DFT results

According to PBEsol, the band of the rock of NH2 bonded to two Si (one mode per cell) at the reacting site after the step N-MoCl4* + NH3 → N-MoCl3(NH2)* + HCl (earlier: MoCl5 binds at N-H and loses Cl as HCl; one surface proton had also moved) on β-Si3N4(0001) with 6.0 NH2 and 6.0 NH per nm² (1.5 nm² cell) (remark: such values missed their lab check in r2SCAN+rVV10; the product may have lower forms; less sure, as it couples to atoms that were held) has an ω_harm of 821 1/cm.

According to r2SCAN, a S atom occupying an As lattice site neighboring a Si atom occupying an As lattice site in GaAs (charge 0, Cs symmetry, local vibrational mode: the highest of 3) has a harmonic vibrational wavenumber of 400 1/cm, a harmonic frequency calculated in the 64-atom host supercell with one k-point of 393 1/cm and an ω_harm (defect ²⁸Si → ³⁰Si) of 389 1/cm.